First-principles data

According to LDA, polar orthorhombic (Pca21) ZrO2 with Mg on 3.12% of the cation sites and compensating vacancies on 1.56% of the O sites ((001) film at -1% biaxial strain, one quasi-random Zr31MgO63 cell, uniform polarization reversal with the polar and spacer layers swapping roles) (remark: the same calculation in r2SCAN+rVV10 missed its lab check; real films switch at far lower fields) has a forward intrinsic coercive field (maximum-slope estimate from the switching path) of 8.9 MV/cm and an E<sub>c</sub>,int from the path's maximum slope, backward direction of 6.8 MV/cm.
At the r2SCAN+rVV10 level, Pca2₁ ZrO<sub>2</sub> with 3.12% Ba on cation sites, compensated by vacancies on 1.56% of O sites (zero external stress, one special quasi-random Zr<sub>31</sub>BaO<sub>63</sub> cell, domain-wall-free switching with interchange of the spacer and polar layers) (remark: this method missed its lab check; real films switch at far lower fields) shows a forward intrinsic coercive field (maximum-slope estimate from the switching path) of 9.4 MV/cm and an E<sub>c</sub>,int from the path's maximum slope, backward direction of 7.4 MV/cm.
According to r2SCAN+rVV10, Pca2₁ Hf<sub>0.5</sub>Zr<sub>0.5</sub>O<sub>2</sub> with 3.12% Mg on cation sites, compensated by vacancies on 1.56% of O sites (biaxially strained (+2%) (111) film, single Zr<sub>16</sub>Hf<sub>15</sub>MgO<sub>63</sub> SQS, coherent polarization reversal through the tetragonal structure) (remark: this method missed its lab check; real films switch at far lower fields) has a forward intrinsic coercive field (maximum-slope estimate from the switching path) of 9.5 MV/cm and an E<sub>c</sub>,int from the path's maximum slope, backward direction of 5.7 MV/cm.
According to r²SCAN, polar orthorhombic (Pca21) ZrO2 with Ba on 3.12% of the cation sites and compensating vacancies on 1.56% of the O sites ((001) film at -1% biaxial strain, one quasi-random Zr31BaO63 cell, uniform polarization reversal with the polar and spacer layers swapping roles) (remark: the same calculation in r2SCAN+rVV10 missed its lab check; real films switch at far lower fields) has a forward intrinsic coercive field (maximum-slope estimate from the switching path) of 9.9 MV/cm and an E<sub>c</sub>,int from the path's maximum slope, backward direction of 7.6 MV/cm.
According to PBEsol, Pca2₁ HfO<sub>2</sub> with 12.5% Ce on the cation sites (zero stress, single Hf<sub>28</sub>Ce<sub>4</sub>O<sub>64</sub> SQS, homogeneous polarization switching via Pbcm, O ions crossing the cation planes) (remark: the same calculation in r2SCAN+rVV10 missed its lab check; real films switch at far lower fields) has a forward intrinsic coercive field (maximum-slope estimate from the switching path) of 16.6 MV/cm and an E<sub>c</sub>,int from the path's maximum slope, backward direction of 16.6 MV/cm.
At the r2SCAN+rVV10 level, wurtzite GaN with Ca on 4.17% of the cation sites and Nb on 2.08% of the cation sites (stress-free, one quasi-random Ga45Ca2NbN48 cell, uniform polarization reversal through the layered hexagonal structure) (remark: this method missed its lab check; real films switch at far lower fields) shows a forward intrinsic coercive field (maximum-slope estimate from the switching path) of 37.1 MV/cm and an E<sub>c</sub>,int from the path's maximum slope, backward direction of 37.3 MV/cm.
At the PBEsol level, Pca2₁ Hf<sub>0.5</sub>Zr<sub>0.5</sub>O<sub>2</sub> with 6.25% Ge on the cation sites (uniform switching with polar-spacer interchange, (001) film, ε<sub>biax</sub> = +1%, one quasirandom Hf<sub>15</sub>Zr<sub>15</sub>Ge<sub>2</sub>O<sub>64</sub> cell) (remark: the same calculation in r2SCAN+rVV10 missed its lab check; real films switch at far lower fields) shows a forward intrinsic coercive field (maximum-slope estimate from the switching path) of 21.3 MV/cm and an E<sub>c</sub>,int from the path's maximum slope, backward direction of 22.8 MV/cm.
According to PBEsol, HfO<sub>2</sub> in the polar orthorhombic phase (space group Pca2_1, No. 29) with uncompensated V_O on 6.25% of O sites (Hf<sub>32</sub>O<sub>60</sub> cell at zero stress, coherent polarization reversal along the Pbcm pathway, O ions moving across the cation planes) (remark: the same calculation in r2SCAN+rVV10 missed its lab check; real films switch at far lower fields) has a forward intrinsic coercive field (maximum-slope estimate from the switching path) of 13.3 MV/cm and an E<sub>c</sub>,int from the path's maximum slope, backward direction of 13.3 MV/cm.
At the PBEsol level, polar orthorhombic (Pca21) ZrO2 with Y on 3.12% of the cation sites, Ga on 3.12% of the cation sites and compensating vacancies on 1.56% of the O sites (stress-free, one quasi-random Zr30YGaO63 cell, uniform polarization reversal with oxygen crossing the cation planes, through Pbcm) (remark: the same calculation in r2SCAN+rVV10 missed its lab check; real films switch at far lower fields) shows a forward intrinsic coercive field (maximum-slope estimate from the switching path) of 14.0 MV/cm and an E<sub>c</sub>,int from the path's maximum slope, backward direction of 13.5 MV/cm.
According to r2SCAN+rVV10, Pca2_1 Hf<sub>0.5</sub>Zr<sub>0.5</sub>O<sub>2</sub>:Si with 3.12% Si on the cation sublattice and 1.56% uncompensated O vacancies on the O sublattice (zero stress, single Zr<sub>16</sub>Hf<sub>15</sub>SiO<sub>63</sub> SQS, homogeneous polarization switching via Pbcm, O ions crossing the cation planes) (remark: this method missed its lab check; real films switch at far lower fields) has a forward intrinsic coercive field (maximum-slope estimate from the switching path) of 15.7 MV/cm and an E<sub>c</sub>,int from the path's maximum slope, backward direction of 15.1 MV/cm.
At the r²SCAN level, Pca2₁ ZrO<sub>2</sub> with 3.12% Ca on cation sites, compensated by vacancies on 1.56% of O sites (biaxially strained (+2%) (111) film, single Zr<sub>31</sub>CaO<sub>63</sub> SQS, coherent polarization reversal through the tetragonal structure) (remark: the same calculation in r2SCAN+rVV10 missed its lab check; real films switch at far lower fields) shows a forward intrinsic coercive field (maximum-slope estimate from the switching path) of 5.4 MV/cm and an E<sub>c</sub>,int from the path's maximum slope, backward direction of 3.2 MV/cm.
According to LDA, wurtzite GaN with Be on 2.08% of the cation sites and O on 2.08% of the anion sites (fully relaxed, one Ga<sub>47</sub>BeN<sub>47</sub>O SQS, uniform switching through the layered hexagonal (P6_3/mmc) structure) (remark: the same calculation in r2SCAN+rVV10 missed its lab check; real films switch at far lower fields) has a forward intrinsic coercive field (maximum-slope estimate from the switching path) of 39.5 MV/cm and an E<sub>c</sub>,int from the path's maximum slope, backward direction of 39.4 MV/cm.
According to LDA, Pca2₁ ZrO<sub>2</sub> with 3.12% Ca on cation sites, compensated by vacancies on 1.56% of O sites (zero stress, single Zr<sub>31</sub>CaO<sub>63</sub> SQS, homogeneous polarization switching via Pbcm, O ions crossing the cation planes) (remark: the same calculation in r2SCAN+rVV10 missed its lab check; real films switch at far lower fields) has a forward intrinsic coercive field (maximum-slope estimate from the switching path) of 15.4 MV/cm and an E<sub>c</sub>,int from the path's maximum slope, backward direction of 15.4 MV/cm.
According to PBEsol, polar orthorhombic (Pca21) ZrO2 with La on 12.5% of the cation sites and F on 6.25% of the anion sites (stress-free, one quasi-random Zr28La4O60F4 cell, uniform polarization reversal through the tetragonal structure) (remark: the same calculation in r2SCAN+rVV10 missed its lab check; real films switch at far lower fields) has a forward intrinsic coercive field (maximum-slope estimate from the switching path) of 7.9 MV/cm and an E<sub>c</sub>,int from the path's maximum slope, backward direction of 3.6 MV/cm.
At the r²SCAN level, Pca2₁ HfO<sub>2</sub> with 3.12% Ca on cation sites, compensated by vacancies on 1.56% of O sites (stress-free, single Hf<sub>31</sub>CaO<sub>63</sub> special quasirandom structure, collective polarization reversal through the nonpolar tetragonal intermediate) (remark: the same calculation in r2SCAN+rVV10 missed its lab check; real films switch at far lower fields) shows a forward intrinsic coercive field (maximum-slope estimate from the switching path) of 19.2 MV/cm and an E<sub>c</sub>,int from the path's maximum slope, backward direction of 13.5 MV/cm.
According to LDA, Pca2₁ Hf<sub>0.5</sub>Zr<sub>0.5</sub>O<sub>2</sub> with 6.25% Ti on the cation sites (uniform switching with polar-spacer interchange, (111) film, ε<sub>biax</sub> = +3%, one quasirandom Hf<sub>15</sub>Zr<sub>15</sub>Ti<sub>2</sub>O<sub>64</sub> cell) (remark: the same calculation in r2SCAN+rVV10 missed its lab check; another path to the same state is lower; real films switch at far lower fields) has a forward intrinsic coercive field (maximum-slope estimate from the switching path) of 14.3 MV/cm and an E<sub>c</sub>,int from the path's maximum slope, backward direction of 14.3 MV/cm.
According to PBEsol, Ca-doped wurtzite ZnO with Ca on 25% of cation sites (fully relaxed, one Zn<sub>36</sub>Ca<sub>12</sub>O<sub>48</sub> SQS, uniform switching through the layered hexagonal (P6_3/mmc) structure) (remark: the same calculation in r2SCAN+rVV10 missed its lab check; real films switch at far lower fields) has a forward intrinsic coercive field (maximum-slope estimate from the switching path) of 12.9 MV/cm and an E<sub>c</sub>,int from the path's maximum slope, backward direction of 11.4 MV/cm.
According to r²SCAN, Mg-doped wurtzite ZnO with Mg on 50% of cation sites ((0001) epitaxial film, biaxial strain of -3%, alloy modelled by one Zn<sub>24</sub>Mg<sub>24</sub>O<sub>48</sub> SQS, spatially uniform P reversal passing through hexagonal BN-like layers) (remark: the same calculation in r2SCAN+rVV10 missed its lab check; real films switch at far lower fields) has a forward intrinsic coercive field (maximum-slope estimate from the switching path) of 43.8 MV/cm and an E<sub>c</sub>,int from the path's maximum slope, backward direction of 43.6 MV/cm.
According to r²SCAN, Pca2₁ HfO<sub>2</sub> with 6.25% Be on cation sites, compensated by vacancies on 3.12% of O sites (zero external stress, one special quasi-random Hf<sub>30</sub>Be<sub>2</sub>O<sub>62</sub> cell, domain-wall-free switching with interchange of the spacer and polar layers) (remark: the same calculation in r2SCAN+rVV10 missed its lab check; another path to the same state is lower; real films switch at far lower fields) has a forward intrinsic coercive field (maximum-slope estimate from the switching path) of 20.6 MV/cm and an E<sub>c</sub>,int from the path's maximum slope, backward direction of 11.8 MV/cm.
At the r2SCAN+rVV10 level, Pca2₁ HfO<sub>2</sub> with 6.25% Ce on the cation sites (uniform switching with polar-spacer interchange, (111) film, ε<sub>biax</sub> = +3%, one quasirandom Hf<sub>30</sub>Ce<sub>2</sub>O<sub>64</sub> cell) (remark: this method missed its lab check; real films switch at far lower fields) shows a forward intrinsic coercive field (maximum-slope estimate from the switching path) of 10.4 MV/cm and an E<sub>c</sub>,int from the path's maximum slope, backward direction of 10.4 MV/cm.
According to LDA, In-doped wurtzite AlN with In on 33.3% of cation sites ((0001) epitaxial film, biaxial strain of +3%, alloy modelled by one Al<sub>32</sub>In<sub>16</sub>N<sub>48</sub> SQS, spatially uniform P reversal passing through hexagonal BN-like layers) (remark: the same calculation in r2SCAN+rVV10 missed its lab check; real films switch at far lower fields) has a forward intrinsic coercive field (maximum-slope estimate from the switching path) of 27.0 MV/cm and an E<sub>c</sub>,int from the path's maximum slope, backward direction of 27.7 MV/cm.
At the LDA level, polar orthorhombic (Pca21) HfO2 with Gd on 12.5% of the cation sites and Nb on 12.5% of the cation sites (stress-free, one quasi-random Hf24Gd4Nb4O64 cell, uniform polarization reversal with the polar and spacer layers swapping roles) (remark: the same calculation in r2SCAN+rVV10 missed its lab check; real films switch at far lower fields) shows a forward intrinsic coercive field (maximum-slope estimate from the switching path) of 10.3 MV/cm and an E<sub>c</sub>,int from the path's maximum slope, backward direction of 14.3 MV/cm.
At the PBEsol level, orthorhombic Pca2_1 Hf<sub>0.5</sub>Zr<sub>0.5</sub>O<sub>2</sub> with Gd and Sc on 3.12% and 3.12% of the cation sites and compensating V_O on 1.56% of the O sites (zero stress, single Hf<sub>15</sub>Zr<sub>15</sub>GdScO<sub>63</sub> SQS, homogeneous polarization switching via Pbcm, O ions crossing the cation planes) (remark: the same calculation in r2SCAN+rVV10 missed its lab check; real films switch at far lower fields) shows a forward intrinsic coercive field (maximum-slope estimate from the switching path) of 16.5 MV/cm and an E<sub>c</sub>,int from the path's maximum slope, backward direction of 17.1 MV/cm.
At the r2SCAN+rVV10 level, Mg-Ti co-doped wurtzite AlN with 16.7% Mg and 16.7% Ti on the cation sites (fully relaxed, one Al<sub>32</sub>Mg<sub>8</sub>Ti<sub>8</sub>N<sub>48</sub> SQS, uniform switching through the layered hexagonal (P6_3/mmc) structure) (remark: this method missed its lab check; real films switch at far lower fields) shows a forward intrinsic coercive field (maximum-slope estimate from the switching path) of 15.3 MV/cm and an E<sub>c</sub>,int from the path's maximum slope, backward direction of 14.9 MV/cm.
At the r2SCAN+rVV10 level, Pca2₁ ZrO<sub>2</sub> with 6.25% Gd on cation sites, compensated by vacancies on 1.56% of O sites (uniform switching with polar-spacer interchange, (111) film, ε<sub>biax</sub> = -2%, one quasirandom Zr<sub>30</sub>Gd<sub>2</sub>O<sub>63</sub> cell) (remark: this method missed its lab check; the polar phase is strongly distorted; real films switch at far lower fields) shows a forward intrinsic coercive field (maximum-slope estimate from the switching path) of 5.0 MV/cm and an E<sub>c</sub>,int from the path's maximum slope, backward direction of 4.0 MV/cm.
According to PBEsol, Y-doped wurtzite GaN with Y on 16.7% of cation sites ((0001) epitaxial film, biaxial strain of +3%, alloy modelled by one Ga<sub>40</sub>Y<sub>8</sub>N<sub>48</sub> SQS, spatially uniform P reversal passing through hexagonal BN-like layers) (remark: the same calculation in r2SCAN+rVV10 missed its lab check; real films switch at far lower fields) has a forward intrinsic coercive field (maximum-slope estimate from the switching path) of 25.7 MV/cm and an E<sub>c</sub>,int from the path's maximum slope, backward direction of 25.8 MV/cm.
According to LDA, wurtzite GaN with Zn on 12.5% of the cation sites and Mo on 4.17% of the cation sites (stress-free, one quasi-random Ga40Zn6Mo2N48 cell, uniform polarization reversal through the layered hexagonal structure) (remark: the same calculation in r2SCAN+rVV10 missed its lab check; real films switch at far lower fields) has a forward intrinsic coercive field (maximum-slope estimate from the switching path) of 30.0 MV/cm and an E<sub>c</sub>,int from the path's maximum slope, backward direction of 30.6 MV/cm.
At the r²SCAN level, Zn-V co-doped wurtzite AlN with 8.33% Zn and 4.17% V on the cation sites (fully relaxed, one Al<sub>42</sub>Zn<sub>4</sub>V<sub>2</sub>N<sub>48</sub> SQS, uniform switching through the layered hexagonal (P6_3/mmc) structure) (remark: the same calculation in r2SCAN+rVV10 missed its lab check; real films switch at far lower fields) shows a forward intrinsic coercive field (maximum-slope estimate from the switching path) of 29.8 MV/cm and an E<sub>c</sub>,int from the path's maximum slope, backward direction of 29.9 MV/cm.
According to LDA, Pca2₁ Hf<sub>0.5</sub>Zr<sub>0.5</sub>O<sub>2</sub> with 6.25% Fe on cation sites, compensated by vacancies on 1.56% of O sites (stress-free, single Hf<sub>15</sub>Zr<sub>15</sub>Fe<sub>2</sub>O<sub>63</sub> special quasirandom structure, collective polarization reversal through the nonpolar tetragonal intermediate) (remark: the same calculation in r2SCAN+rVV10 missed its lab check; the tetragonal structure is distorted; real films switch at far lower fields) has a forward intrinsic coercive field (maximum-slope estimate from the switching path) of 11.2 MV/cm and an E<sub>c</sub>,int from the path's maximum slope, backward direction of 10.5 MV/cm.
At the LDA level, polar Pca2₁ ZrO<sub>2</sub> with cation-site Al and anion-site F fractions of 6.25% and 3.12% respectively (zero stress, single Zr<sub>30</sub>Al<sub>2</sub>O<sub>62</sub>F<sub>2</sub> SQS, homogeneous polarization switching via Pbcm, O ions crossing the cation planes) (remark: the same calculation in r2SCAN+rVV10 missed its lab check; real films switch at far lower fields) shows a forward intrinsic coercive field (maximum-slope estimate from the switching path) of 14.5 MV/cm and an E<sub>c</sub>,int from the path's maximum slope, backward direction of 11.5 MV/cm.
According to r²SCAN, Pca2₁ ZrO<sub>2</sub> with 6.25% Ti on the cation sites ((111) film, 0% biaxial strain, Zr<sub>30</sub>Ti<sub>2</sub>O<sub>64</sub> SQS cell, homogeneous polarization switching via Pbcm with O crossing the cation planes) (remark: the same calculation in r2SCAN+rVV10 missed its lab check; real films switch at far lower fields) has a forward intrinsic coercive field (maximum-slope estimate from the switching path) of 13.4 MV/cm and an E<sub>c</sub>,int from the path's maximum slope, backward direction of 13.8 MV/cm.
At the LDA level, polar orthorhombic (Pca21) ZrO2 with Sc on 6.25% of the cation sites and compensating vacancies on 1.56% of the O sites ((111) film at +1% biaxial strain, one quasi-random Zr30Sc2O63 cell, uniform polarization reversal with the polar and spacer layers swapping roles) (remark: the same calculation in r2SCAN+rVV10 missed its lab check; real films switch at far lower fields) shows a forward intrinsic coercive field (maximum-slope estimate from the switching path) of 6.9 MV/cm and an E<sub>c</sub>,int from the path's maximum slope, backward direction of 6.0 MV/cm.